{"formula": "rhombohedral AuGaAl", "sg": "R-3m, no. 166", "case": "Cu_Au defect, substituted fraction x = 1/8", "xc": "PBEsol", "density of states within about 0.4 eV of the Fermi energy [states/eV per atom]": 0.282}
{"formula": "monoclinic ordered Sn0.5Si1.5GeC", "sg": "Pm, no. 6", "xc": "PW91", "density of states within about 0.4 eV of the Fermi energy [states/eV per atom]": 0.201}
{"formula": "ZrOs", "sg": "Pm-3m", "case": "Co substituting for Os, 12.5% Co", "xc": "PBE", "remark": "doubtful", "density of states within about 0.4 eV of the Fermi energy [states/eV per atom]": 0.318}
{"formula": "tetragonal ordered Hf0.875Zr0.125C", "sg": "P4/mmm, no. 123", "case": "S_C defect (site 1 of 4), 12.5% S-doped", "xc": "PW91", "density of states within about 0.4 eV of the Fermi energy [states/eV per atom]": 0.195}
{"formula": "trigonal TaNbVN3", "sg": "P3m1, no. 156", "xc": "SCAN", "density of states within about 0.4 eV of the Fermi energy [states/eV per atom]": 0.115}
{"formula": "B1 indium nitride", "case": "neutral V_N defect, 32-atom supercell", "xc": "PBE", "remark": "doubtful", "density of states within about 0.4 eV of the Fermi energy [states/eV per atom]": 0.086}
{"formula": "V3CrO8", "sg": "Cmmm", "case": "Sc substituting for V (site 2 of 2), 1 in 6", "xc": "PBEsol", "density of states within about 0.4 eV of the Fermi energy [states/eV per atom]": 0.341, "DOS spin polarization near E_F [%]": 64.01, "net spin magnetisation per cell [μB]": 7.989, "largest atomic spin magnetic moment [μB]": 1.865}
{"formula": "tetragonal Fe2PtPd", "sg": "I4/mmm, no. 139", "case": "neutral V_Pt defect, 32-atom supercell", "xc": "TPSS", "density of states within about 0.4 eV of the Fermi energy [states/eV per atom]": 0.739, "DOS spin polarization near E_F [%]": -53.40, "net spin magnetisation per cell [μB]": 52.49, "largest atomic spin magnetic moment [μB]": 2.955}
{"formula": "MnP-type palladium monosilicide", "xc": "r2SCAN", "density of states within about 0.4 eV of the Fermi energy [states/eV per atom]": 0.256}
{"formula": "tetragonal Si5C", "sg": "I-4m2, no. 119", "case": "N_C defect, substituted fraction x = 1/5", "xc": "GFN1-xTB (tight binding)", "density of states within about 0.4 eV of the Fermi energy [states/eV per atom]": 0.118}
{"formula": "trigonal TaMoN2", "sg": "P-3m1, no. 164", "xc": "WC", "density of states within about 0.4 eV of the Fermi energy [states/eV per atom]": 0.357}
{"formula": "cubic perovskite SrTaO3", "sg": "Pm-3m, no. 221", "case": "neutral V_Ta defect, 40-atom supercell", "xc": "r2SCAN", "remark": "doubtful", "density of states within about 0.4 eV of the Fermi energy [states/eV per atom]": 0.130}
{"formula": "rhombohedral In2NbVO6", "sg": "R-3, no. 148", "xc": "LDA", "density of states within about 0.4 eV of the Fermi energy [states/eV per atom]": 0.471, "DOS spin polarization near E_F [%]": 21.03, "largest atomic spin magnetic moment [μB]": 1.195}
{"formula": "trigonal ZrTa2C3", "sg": "P-3m1, no. 164", "xc": "r²SCAN+SOC", "density of states within about 0.4 eV of the Fermi energy [states/eV per atom]": 0.285}
{"formula": "orthorhombic cadmium", "sg": "Cmcm, no. 63", "xc": "PBEsol", "density of states within about 0.4 eV of the Fermi energy [states/eV per atom]": 0.261, "direction-averaged ω_p [eV]": 7.990, "(ρλ)_avg over directions [10⁻¹⁶ Ω m²]": 12.02}
{"formula": "TaZrTe3S", "sg": "Pm", "xc": "PBE+D3(BJ)", "density of states within about 0.4 eV of the Fermi energy [states/eV per atom]": 0.507, "enthalpy of mixing ΔH_mix from the P2/m end members TaZrS4 and TaZrTe4 [meV atom⁻¹]": 23.23}
{"formula": "MoReS2Te2", "sg": "Imm2", "case": "neutral Re vacancy, 24-atom cell", "xc": "PBEsol", "density of states within about 0.4 eV of the Fermi energy [states/eV per atom]": 0.404}
{"formula": "Ag6InSn", "sg": "P4/mmm", "case": "neutral In vacancy, 32-atom cell", "xc": "LDA", "remark": "doubtful", "density of states within about 0.4 eV of the Fermi energy [states/eV per atom]": 0.285}
{"formula": "hcp Zn", "sg": "P63/mmc", "case": "(10-10) surface, 9.1 Å film", "xc": "PBE+D4", "density of states within about 0.4 eV of the Fermi energy [states/eV per atom]": 0.318}
{"formula": "trigonal SnPt2Se6", "sg": "P-3m1, no. 164", "xc": "LDA", "remark": "doubtful: it relaxed to a cell whose proportions differ from the given one's by over 8%", "density of states within about 0.4 eV of the Fermi energy [states/eV per atom]": 0.242}
{"formula": "tetragonal ordered Ti3In0.5Al0.5C", "sg": "P4/mmm, no. 123", "case": "neutral V_Ti defect (site 3 of 3), 30-atom supercell", "xc": "LDA", "remark": "doubtful: the average over energy may be far from the value at the Fermi level itself, and can even change the other way", "density of states within about 0.4 eV of the Fermi energy [states/eV per atom]": 0.669}
{"formula": "Cr", "sg": "Im-3m", "case": "Mo substituting for Cr, 1 in 32", "xc": "SCAN", "remark": "doubtful", "density of states within about 0.4 eV of the Fermi energy [states/eV per atom]": 0.668}
{"formula": "tetragonal VTaC2", "sg": "P4/mmm, no. 123", "case": "neutral vanadium on the Ta site, 32-atom supercell", "xc": "PBEsol", "density of states within about 0.4 eV of the Fermi energy [states/eV per atom]": 0.487}
{"formula": "tetragonal ordered W0.75Mo0.25Ge0.25Si1.75", "sg": "I4mm, no. 107", "case": "neutral V_Si defect (next to 1 Ge, 4 Si and 5 W), 24-atom supercell", "xc": "PBE", "density of states within about 0.4 eV of the Fermi energy [states/eV per atom]": 0.336}